| formula | case | theory | remark | O 1s BE shift (initial state only) vs. mean O BE of the defect-free film [eV] | O 1s BE shift (initial state only, same atom, defective minus pristine) [eV] |
|---|---|---|---|---|---|
| amorphous In-Ga-Zn oxide (In:Ga:Zn = 5:1:3) | O atom (bonded to 1 In, 1 Ga and 1 Zn; 3.88 Å from the defect) at interstitial H (charge +1; as a hydroxyl; nearest metals Zn at 2.6 Å, In at 2.6 Å, In at 2.7 Å, In at 2.7 Å and In at 2.8 Å) | r²SCAN | not checked against measurements; a learned potential made the glass; without the cell's charged background, about 0.2 eV higher per unit of positive charge; with the core hole its sign may differ | -0.69 | -0.01 |
| amorphous 1:3:2 indium-gallium-zinc oxide | O atom (bonded to 1 In, 1 Ga and 1 Zn; 2.96 Å from the defect) at an O vacancy (charge +2; the missing O was bonded to 2 Ga and 1 Zn; nearest metals Ga at 1.9 Å, Zn at 2.6 Å, Ga at 2.6 Å, Ga at 3.3 Å and Zn at 3.4 Å) | r²SCAN | not checked against measurements; a learned potential made the glass; without the cell's charged background, about 0.2 eV higher per unit of positive charge; with the core hole its sign may differ | -0.21 | -0.31 |
| Ga-Zn-O in the amorphous phase (Ga:Zn at. ratio 5:1) | O atom (bonded to 3 Ga; 3.93 Å from the defect) at an O vacancy holding one H (charge +1; as H on metal; the missing O was bonded to 3 Ga; nearest metals Ga at 1.9 Å, Ga at 2.0 Å, Ga at 2.1 Å, Ga at 3.0 Å and Ga at 3.5 Å) | r²SCAN | not checked against measurements; a learned potential made the glass; without the cell's charged background, about 0.2 eV higher per unit of positive charge; with the core hole its sign may differ | -0.01 | 0.28 |
| amorphous Ga-Zn oxide (Ga:Zn = 1:1) | O atom (bonded to 2 Ga and 1 Zn; 2.53 Å from the defect) at interstitial H (charge +1; as a hydroxyl; nearest metals Zn at 2.3 Å, Ga at 2.3 Å, Zn at 2.4 Å, Ga at 2.6 Å and Ga at 2.6 Å) | r²SCAN | not checked against measurements; a learned potential made the glass; without the cell's charged background, about 0.2 eV higher per unit of positive charge; with the core hole its sign may differ | -0.22 | -0.09 |
| amorphous 2:1:3 indium-gallium-zinc oxide | O atom (bonded to 1 Ga and 3 Zn; 2.15 Å from the defect) at an O vacancy (charge +2; the missing O was bonded to 2 Ga and 1 Zn; nearest metals Ga at 1.4 Å, Zn at 2.2 Å, Ga at 2.5 Å, Zn at 2.7 Å and Zn at 2.8 Å) | r²SCAN | not checked against measurements; a learned potential made the glass; includes a lasting rearrangement of the glass; without the cell's charged background, about 0.2 eV higher per unit of positive charge; with the core hole its sign may differ | 0.25 | 0.07 |
| amorphous 3:1:1 indium-gallium-zinc oxide | O atom (bonded to 3 In and 1 Ga; 2.76 Å from the defect) at an O vacancy holding one H (charge +1; as H on metal; the missing O was bonded to 3 In; nearest metals In at 2.0 Å, In at 2.1 Å, In at 2.3 Å, Zn at 2.8 Å and Ga at 3.3 Å) | r²SCAN | not checked against measurements; a learned potential made the glass; includes a lasting rearrangement of the glass; without the cell's charged background, about 0.2 eV higher per unit of positive charge; with the core hole its sign may differ | -0.23 | 0.13 |
| amorphous 3:1:2 indium-gallium-zinc oxide | O atom (bonded to 1 In, 1 Ga and 2 Zn; 3.93 Å from the defect) at interstitial H (charge -1; as a hydroxyl; nearest metals Ga at 2.4 Å, Ga at 2.5 Å, In at 2.6 Å, In at 2.7 Å and Zn at 3.2 Å) | r²SCAN | not checked against measurements; a learned potential made the glass; it may ionize in a larger cell; metals trap two of the electrons, and in HSE06 such forms are almost never as stable as charge +1; without the cell's charged background, about 0.2 eV higher per unit of positive charge; with the core hole its sign may differ | -0.02 | -0.13 |
| amorphous 10:1:1 indium-gallium-zinc oxide | O atom (bonded to 2 In and 1 Zn; 3.08 Å from the defect) at an O vacancy holding two H (charge 0; as two H on metals; the missing O was bonded to 2 In and 1 Ga; nearest metals In at 1.8 Å, In at 2.1 Å, Ga at 2.9 Å, In at 3.2 Å and In at 3.5 Å) | r²SCAN | not checked against measurements; a learned potential made the glass; with the core hole its sign may differ | -0.25 | 0.00 |